Simulation summary

| Compound | Space group | System | Method | Remark | Result |
|---|---|---|---|---|---|
| Ni2PdPt | R3m, #160 | - | EAM (force field) | - | volume 12.9 Å³/atom |
| Pd2SeS3 | P2_1, #4 | As_Se center, on 1 of 4 sublattice sites | MS0 | doubtful: it includes the strain energy of another functional's geometry | substitution energy 0.61 eV |
| ZnCa3 | Pnma, #62 | (100)-oriented surface, d_slab = 11.8 Å | PET-MAD-S 1.6 (machine-learned potential) | - | surface energy 0.66 J/m2 |
| ScGeTe | P4/nmm | - | DFT (r2SCAN) | - | density of states within about 0.2 eV of the Fermi level 0.438 states/eV per atom |
| Nb5Si3 | Fmmm | Cr substituting for Si (9-fold site), 1 in 12 | HSE12s | - | density of states within about 0.4 eV of the Fermi level 0.316 states/eV per atom |
| Pd2Sc3 | R-3, #148 | Hf_Sc center (10-fold site), on 1 of 18 sublattice sites | r²SCAN-L | doubtful: it includes the strain energy of another functional's geometry | substitution energy 0.54 eV |
| V3P | Pm-3n, #223 | - | hybrid DFT (HSE06) | doubtful: the average over energy may be far from the value at the Fermi level itself, and can even change the other way | density of states within about 0.4 eV of the Fermi level 0.411 states/eV per atom |
| AgNiTi | I4mm, #107 | - | hybrid DFT (HSE06) | - | density of states within about 0.4 eV of the Fermi level 0.286 states/eV per atom |
| γ′-trinickel aluminide | - | Au_Al center, on 1 of 8 sublattice sites | r²SCAN+rVV10 | - | density of states within about 0.4 eV of the Fermi level 0.716 states/eV per atom; spin polarisation near the Fermi level -53.24 %; largest spin moment on one atom 0.398 μB |
| Hf2AlC MAX phase | P63/mmc | - | TM | doubtful: it includes the strain energy of another functional's geometry | energy of formation -0.76 eV/atom |
| AuCuSn2 | P3m1 | Cd substituting for Sn (site 1 of 8), 1 in 24 | DFT (PBEsol) | doubtful | substitution energy 0.25 eV |
| GaIn2Sc2N5 | Immm, #71 | (010)-oriented surface, d_slab = 4.6 Å | DFT (r2SCAN) | - | calculated band gap 1.21 eV |